Crystal	Space group	Case	Theory	Remark	Result
C	Fd-3m	Sn on C's site at the Lomer edge dislocation, Burgers vector 1/2⟨110⟩, line along ⟨110⟩, glide plane (001), core structure: 5/7 ring, one defect per 10.1 Å of line	DFT-r2SCAN	the crystal between the cell's cores is strongly sheared	shortest interatomic distance from Sn in the bulk crystal (charge state 0) 1.88 Å; Löwdin atomic charge on Sn in the bulk (q = 0) 1.38 e; bulk defect relaxation volume (q = 0) 17.1 Å³
amorphous InGaZnO_x (In/Ga/Zn molar ratio 10/1/1)	-	In atom (bonded to 6 O at 2.06 to 2.46 Å), undefected host, quenched structure no. 7	HSE06 on r²SCAN geometries	such values missed their lab check, which had only other elements; a learned potential made the glass	C_Q(¹¹⁵In) -311 MHz
bare Si(111), with adatoms and rest atoms (2×2)	-	etch step CF4(g) → CF3 (on 1 Si) + F (on 1 Si), with the surface's Si-Si parted (CF4 breaking its C-F bond), 1.54 nm² cell	rev-vdW-DF2//r²SCAN+rVV10	not checked against measurements; a spin crossing wasn't calculated	activation energy Ea, referenced to the adsorbed state 1.51 eV; transition-state energy relative to the separated reactants 1.32 eV; Ea,rev 3.31 eV; effective barrier, defined as the largest rise from any state to a later state 1.51 eV
Se-doped layered hexagonal ZnO, held flat, with Se on 8.33% of anion sites	-	no external stress, supercell composition Zn₄₈O₄₄Se₄	r²SCAN+rVV10	-	average effective coordination number of Zn 3.7; mean interatomic distance from Zn to its bonded neighbors 2.014 Å; average effective coordination number of O 3.7; mean interatomic distance from O to its bonded neighbors 1.999 Å; average effective coordination number of Se 5.0; mean interatomic distance from Se to its bonded neighbors 2.357 Å
monoclinic hafnium(IV) oxide	-	vacancy-Nb pair (V_O–Nb_Hf), charge -1, spin 1, on the O site with 4 Hf at a mean 2.20 Å, about C1 symmetry, nucleus: O with 3 Hf at 2.14 to 2.17 Å and 1 Nb at 2.24 Å, 2.24 Å from the atom with the most spin	r²SCAN on HSE06 geometries	in a test radical the isotropic part was over 25% off the all-electron value	isotropic ¹⁷O hyperfine constant A_iso -2.14 MHz; anisotropic ¹⁷O hyperfine coupling constant b (A∥ = a + 2b) 1.78 MHz
O interstitial near the Si(001) interface with HfSiO₄	-	0.8 Å into the Si from interface 2, the lower (001) face of Si against HfSiO4, bonded to 2 Si at charge 0, bonded to 1 Hf + 1 Si at charge -2, Fermi level at the VBM of Si, against O2 molecules	HISS	one site in one model; its depth differs with its charge; not checked against measurements	ΔHf (q = -1) -0.98 eV
amorphous In-Ga oxide (In:Ga = 1:2)	-	In atom (bonded to 5 O; 3.97 Å from the defect) at an O vacancy (charge 0; the missing O was bonded to 1 In and 2 Ga; nearest metals Ga at 1.5 Å, In at 1.5 Å, Ga at 2.5 Å, Ga at 3.3 Å and In at 3.4 Å)	DFT-r2SCAN	such values missed their lab check, which had only other elements; a learned potential made the glass	C_Q(¹¹⁵In) -90 MHz; ηQ 0.30
MgZn3Se4	P-43m	C on Se's site, an ordered alloy	DFT-HSE06	-	nearest-neighbour distance dNN of C (neighbour: Se), charge +3 1.94 Å; off-centre displacement of the C atom at charge +3 2.60 Å; nearest-neighbour distance dNN of C (neighbour: Se), charge +1 1.96 Å; off-centre displacement of the C atom at charge +1 1.28 Å; nearest-neighbour distance dNN of C (neighbour: Zn), charge 0 2.05 Å; off-centre displacement of the C atom at charge 0 0.14 Å
zircon-type hafnium(IV) silicate	-	Si-Si pair (Si_Hf–Si_Hf), charge +2, spin 1, about C1 symmetry, nucleus: Si with 4 O at 1.60 to 1.71 Å, part of the defect, 7.06 Å from the atom with the most spin	DFT-HSE06	-	∫(ρ↑ − ρ↓) dV over the atom's Voronoi cell 0.000 electrons
ordered Hf₀.₅Zr₀.₅O₂	Pc, #7	vacancy-Ga pair (V_O–Ga_Hf), polar orthorhombic phase, Hf and Zr in alternate (001) planes, charge +2, spin 1/2, on the O site with 2 Hf and 1 Zr at a mean 2.11 Å, about C1 symmetry, nucleus: Hf with 7 O at 2.01 to 2.41 Å, 2.41 Å from the atom with the most spin	DD-PBE0 on HSE06 geometries	-	∫(ρ↑ − ρ↓) dV over the atom's Voronoi cell -0.008 electrons
interstitial C near the a-Al₂O₃/a-InGa₃Zn₂O₈ interface	-	0.8 Å into the amorphous InGa3Zn2O8 from interface 2, bonded to 1 Ga + 2 O at charge +2, bonded to 1 Ga + 1 In + 1 O at charge 0, Fermi level at the VBM of amorphous InGa3Zn2O8, against graphite	DFT-r2SCAN	one site in one model; not checked against measurements	ΔHf (q = +1) 1.21 eV; ΔHf (q = 0) 3.27 eV
amorphous In-Zn oxide (In:Zn = 1:2)	-	Zn atom (bonded to 3 O and 1 H; to 4 O without the defect; 1.67 Å from the defect) at an O vacancy holding one H (charge +1; as H on metal; the missing O was bonded to 5 Zn; nearest metals Zn at 1.9 Å, Zn at 2.0 Å, Zn at 2.1 Å, Zn at 2.4 Å and Zn at 2.5 Å)	LAK on r²SCAN geometries	such values missed their lab check; a learned potential made the glass	⁶⁷Zn quadrupole coupling C_Q (eQV_zz/h) -14.5 MHz
OH-terminated SiO₂(101) (α-cristobalite, single silanols, 4.9 OH nm⁻²)	-	etch step (*O)2SiF2 + HCOOH(g) → (*O)SiF2(OCHO) + *OH (HCOOH breaking the Si-O back bond; once the site has reacted with 1 HF), 1.63 nm² surface cell	HSE06-D3(BJ)//r²SCAN+rVV10 with a CCSD(T) cluster correction	r2SCAN+rVV10 missed its lab check on barriers; a higher saddle may lie on the way	forward barrier from the adsorbed state 1.01 eV; transition-state energy relative to the separated reactants 0.37 eV; activation energy of the reverse reaction 0.23 eV
O vacancy with 2 N in place of 2 O beside it near the interface of amorphous HfO2 on monolayer WSe2	-	z = 2.0 Å into amorphous HfO₂, with z = 0 at interface 1	TASK	one site in one model; the defect moves or rebonds away from this site; a nearby site is lower; a lower state of another sort isn't counted; includes a wider rearrangement of the stack; the same calculation in HSE06 missed its lab check	CTL (+1/0) referenced to the VBM of single-layer WSe₂ 0.88 eV
H₃PO₄ attack on a Sn(OH)-OSnOH cluster representing SnO with Sn–O bond rupture in aqueous medium	-	with 3 extra explicit water molecules and 1 M etchant, route where the new group first attaches to the metal	r²SCAN-D4/SMD//B3LYP-D4	this method missed its lab check; the change with temperature is unreliable; rough, as its top isn't a saddle; the metal has fewer neighbors than in many solids, so may react far more easily than its film; the metal may hold too few waters; ωB97M-V's barriers on metals are below measured ones; forms with a further bridge, which can be much lower, were left out	per-bond log10 TST rate (rate in s⁻¹) for 1 M etchant at T = 80 °C 9.3; per-bond log10 TST rate (rate in s⁻¹) for 1 M etchant at T = 160 °C 9.7
the reaction RuCl2(CO)3* → RuCl2(CO)2* + CO* on Ru(0001) precovered with 23.6 B per nm²	-	1.02 nm² cell	harmonic transition-state theory on RPBE//rev-vdW-DF2	the layer has a lower arrangement that the search missed; the barrier may be too high, as the path starts above the reactants' lowest state; the saddle has no imaginary mode on a rigid slab; the search may have missed a lower arrangement of the layer; a lower path, on which other bonds change too, may exist; may be too fast, as any rise to the separated fragments isn't counted	common logarithm of the reaction probability per molecule striking the surface from the gas at 300 °C -4.2
amorphous InGaZnO_x (In/Ga/Zn molar ratio 2/3/1)	-	Ga atom (bonded to 4 O; to 5 O without the defect; 2.77 Å from the defect) at interstitial H (charge -1; as a hydroxyl; nearest metals In at 2.6 Å, Ga at 2.6 Å, In at 2.7 Å, Ga at 2.8 Å and In at 2.8 Å)	DFT-r2SCAN	not checked against measurements; a learned potential made the glass; metals trap two of the electrons, and in HSE06 such forms are almost never as stable as charge +1; includes a lasting rearrangement of the glass; without the cell's charged background, about 0.2 eV higher per unit of positive charge; with the core hole its sign may differ	Ga 1s binding energy shift without final-state effects, relative to the Ga average in the defect-free film 0.01 eV; Ga 1s binding energy shift without final-state effects, relative to the same atom in the absence of the defect 0.09 eV
amorphous Si₃N₄ surface terminated with 4.3 NH₂ and 4.3 NH per nm²	-	etch step (*N)3Si(NH2) + HCl(g) → (*N)3SiCl + NH3(g) (HCl replacing NH2), initial coordination shell of the reacting Si: 4 N at 1.73, 1.73, 1.79 and 1.79 Å, scissile bond 1.73 Å, supercell area 1.16 nm²	RPBE//r²SCAN+rVV10	not checked against measurements; a proton is already shared or passed in the adsorbed state; one patch of a glass that a learned potential made; one site of one small amorphous model; the surface is metastable, as it has a lower form	adsorption energy ΔE_ads of the unreacted species (more negative = more strongly bound) -0.70 eV
ordered Mg₀.₁₂₅Zn₀.₈₇₅Se	F4̄3m, #216	substitutional Au impurity at the Zn site (Au_Zn), ordered alloy, Wyckoff position 4b, coordinated by 4 Se at an average distance of 2.47 Å	DFT-HSE06	a charge may not be stable	emission bandwidth at 300 K for electron capture by a center of charge 0 0.25 eV
zinc-blende gallium(III) antimonide	-	missing Ga atom (V_Ga), minimum-energy configuration at every charge state	DFT-HSE06	not checked against measurements	(2-/3-) charge transition level above the VBM 0.41 eV; pressure coefficient of ε(-2/-3) − EV 10 meV/GPa; d[EC − ε(-2/-3)]/dP 143 meV/GPa
protonolysis reaction Ta(NH₂)Cl₄(g) + NH₃(g) → Ta(NH₂)₂Cl₃(g) + HCl(g)	-	-	ωB97X-D3(BJ)	-	entropy of activation at 298 K and 1 bar (singlet pathway, from separated reactants) -146.1 J/(mol K); vibrational zero-point component of Δ‡H on the singlet PES referenced to the separated reactants -5.0 kJ/mol
thermal ALD of MoSi2 on Mo/Si-terminated tetragonal MoSi2(110) from MoOCl4, then SiHCl3, then H2	-	doses: 10 Pa for 2 s then 100 Pa for 10 s then 100 Pa for 10 s, with 5 s purges	a mean-field microkinetic model on optB88-vdW//rev-vdW-DF2 (worse than guessing on published processes)	this model missed its lab check; some by-products' volatility is assumed; a dose's limit may be the assumed depth at some temperatures	minimum ALD-window substrate temperature (50–400 °C scanned) 375 °C; high-temperature end of the ALD window for a scan from 50 to 400 °C 400 °C
amorphous ternary oxide containing gallium and zinc in a mole ratio of 1 to 2	-	O atom (of a hydroxyl; neighbours Zn at 1.87 Å (which has 4 O), Zn at 1.93 Å (4 O); H at 0.972 Å; 0.97 Å from the defect) at interstitial H (charge +1; as a hydroxyl; nearest metals Zn at 2.4 Å, Zn at 2.5 Å, Ga at 2.6 Å, Zn at 2.7 Å and Ga at 3.4 Å)	HSE06 ΔSCF on r²SCAN geometries	a learned potential made the glass; includes a lasting rearrangement of the glass; without the cell's charged background, about 0.2 eV higher per unit of positive charge	core-electron binding energy shift ΔCEBE of O 1s from the O mean in the defect-free film 0.84 eV
noncrystalline Ta₂O₅ surface with 4.7 OH per 100 Å²	-	etch step *Ta + *OH + HI(g) → *Ta-I + H2O(g) (HI turning OH into H2O), one Ta whose initial Ta–O distances are 1.86, 1.90, 1.93, 1.97, 2.16, 2.17 Å, in a 1.27 nm² cell	rev-vdW-DF2//r²SCAN+rVV10	not checked against measurements; one patch of a glass that a learned potential made; the surface is metastable, as it has a lower form	adsorption energy ΔE_ads of the unreacted species (more negative = more strongly bound) -0.47 eV; reaction energy from separated reactants to separated products -0.22 eV; reaction energy ΔE at the most favourable site found (isolated reactants to isolated products) -0.46 eV; reaction energy from separated reactants to adsorbed products -0.44 eV